With r²SCAN, we obtain for KMn11O17 [R3m] a maximum spin magnetic moment on a single atom of 4.430 μ_B.

Calculations on a two-dimensional (2D) nanosheet of AlCl3 with HSE06@PBE yield a calculated electronic band gap of 7.12 eV.

Calculations on MgFe6Ge6 [P6/mmm] with GGA-PBE yield a formation energy per atom of -0.16 eV per atom.

With GGA-PBEsol, we obtain for cubic perovskite CsCaF3 an effective mass of electrons of 0.44 m_e.

With GFN1-xTB (tight binding), we obtain for GeSi3C3Sn [P3m1] (under 4.5 GPa) a density of states within about 0.2 eV of the Fermi energy of 0.407 states/eV per atom.

With revPBE, we obtain for AuCu2 [P-3m1] (-1% uniaxial strain along [0001]) a lowest optical phonon frequency at Γ (imaginary shown as negative) of 62.94 cm⁻¹.

Calculations on FeNiB8 [C2/m] with PET-OMat-S (machine-learned potential) yield a bulk modulus of 231 GPa.

Calculations on TiTa6 [R-3] (biaxial ε_∥ = +1.5%, (0001) plane) with EAM (force field) yield a volume per atom of 18.3 Å³/atom.

With GGA-PBEsol, we obtain for RhPt [R-3m] (biaxial ε_∥ = +1.6%, (0001) plane) a lowest optical phonon frequency at Γ (imaginary shown as negative) of 128.5 cm⁻¹.

Calculations on Ti2TaWN4 [P3m1] (biaxial ε_∥ = -3%, (0001) plane) with SCAN yield a calculated electronic band gap of 0.00 eV.

With GGA-PBE, we obtain for Zn2CdSnO4 [P4mm] a crystal density of 5.532 g cm⁻³, a mean nearest-neighbour distance of 2.099 Å, an a-axis lattice constant of 3.993 Å, a lattice parameter c of 8.019 Å and an average of the 4 shortest interatomic distances from the Zn site of 2.053 Å.

With r²SCAN, we obtain for Sr2PbTi3O9 [P4/mmm] (biaxial ε_∥ = +1%, (001) plane) (remark: doubtful: the result may have an error that comes from the set-up or the analysis) an effective mass of electrons of 0.66 m_e.